First-principles data

When a surface Co atom (bonded to 9 Co, and to Cl and Hf of the adsorbate; 0.1 Å above the adsorbate-free surface's top heavy atom; one of 2 alike) beside intact adsorbed HfCl4 on bare Co(0001) (coverage 1.19 per nm²) is calculated with r²SCAN ΔSCF on r²SCAN+rVV10 geometries (remark: its lab check passed, but had no case like this; its calibration, in a metal, may not carry over; about the mean of a spin-split line), the BE(Co 2p3/2) relative to the Fermi edge with single-line experimental calibration is 778.30 eV.
When a surface Co atom (bonded to 7 Si, and to S of the adsorbate; 0.6 Å below the adsorbate-free surface's top heavy atom) beside intact adsorbed SO2 on uncovered (111) face of CoSi2 with a terminal silicon–cobalt–silicon trilayer (adsorbed at an areal density of 0.91/nm²) is calculated with r²SCAN ΔSCF on r²SCAN+rVV10 geometries (remark: its lab check passed, but had no case like this; its calibration, in a metal, may not carry over), the BE(Co 2p3/2) relative to the Fermi edge with single-line experimental calibration is 778.69 eV.